First-principles data

wurtzite Al₀.₇₅Sc₀.₂₅N:Hf with 6.25% cation-site substitution and 2.08% of cation sites vacant for charge compensation, film orientation (0001), +2% biaxial strain, Al₃₂Sc₁₂Hf₃N₄₈ simulation cell, one quasi-random structure by r2SCAN (remark: the same calculation in r2SCAN+rVV10 missed its lab check) -> in-plane optical dielectric constant (perpendicular to c) 5.00, extraordinary component of the high-frequency dielectric tensor, E ∥ c 5.34